Computed values

Calculations on tetragonal scandium niobate (I41/amd, no. 141) (fixed ScVO4 cell) with HSE06+BSE yield a refractive index at 589 nm with excitons of 2.230.
Calculations on orthorhombic ordered Sn0.1Si0.9 (Imm2, no. 44) with MS-B86bl yield a hole mass (harmonic mean over directions) of 0.290 m_e.
With PET-OMat-S (machine-learned potential), we obtain for monoclinic ordered Sn0.25Ge0.75 (Cm, no. 8) an energy of formation of 0.03 eV per atom.
With SevenNet-l3i5 (machine-learned potential), we obtain for tetragonal Ni8Sn (I4/mmm, no. 139) ((001) plane strained biaxially by -1.5%) a lowest optical phonon at the zone centre (negative if imaginary) of 110.7 cm⁻¹.
Calculations on cubic VRh7 (Fm-3m, no. 225) with SCAN yield a density of states within about 0.2 eV of the Fermi level of 0.888 states/eV per atom.
With r²SCAN, we obtain for tetragonal CdAu2Al (P4/mmm, no. 123) a resistivity at 300 K of 11.9 μΩ cm.
With PET-OMat-S (machine-learned potential), we obtain for monoclinic ordered In0.5Al0.5Te (Cm, no. 8) a volume of 33.4 Å³ per atom.
Calculations on orthorhombic CaCu (Cmcm, no. 63) with WC yield a density of states within about 0.2 eV of the Fermi level of 0.538 states/eV per atom and a mean Fermi velocity of 5.440 10⁵ m/s.
With HSE, we obtain for monoclinic BaCO3 (P21/m) a calculated smallest direct gap of 6.419 eV.
Calculations on monoclinic ordered SrLuCuSe1.5S1.5 (Cm, no. 8) with HSE03+SOC yield a calculated smallest direct gap of 2.042 eV.
Calculations on monoclinic PtSnS2Se2 (Pm, no. 6) (P = 6 GPa) with OFR2 (remark: doubtful: the gap is so narrow that the bands may be crossed or inverted) yield a calculated band gap of 0.08 eV.
With GGA-PBEsol, we obtain for orthorhombic NaAuS (Cmcm, no. 63) a bulk modulus of 22 GPa.
With optPBE-vdW, we obtain for monoclinic Cd2Sn2AsBiSb2 (C2, no. 5) an energy of formation of -0.02 eV per atom.
With GGA-PBEsol, we obtain for Ga4NP2Sb (P3m1) an energy of formation of -0.10 eV per atom.
With SevenNet-l3i5 (machine-learned potential), we obtain for tetragonal Ti4MoRu3 (P4/mmm, no. 123) a volume of 15.0 Å³ per atom.
With r²SCAN, we obtain for monoclinic CuAgHgSnSe2Te2 (C2, no. 5) ((010) plane strained biaxially by +0.8%) a lattice constant a of 8.816 Å, a lattice constant b of 11.91 Å, a lattice constant c of 6.241 Å, a density of 6.406 g/cm³, a mean distance to the nearest neighbour of 2.556 Å and a shortest distance from Sn to its first shell of neighbours of 2.607 Å.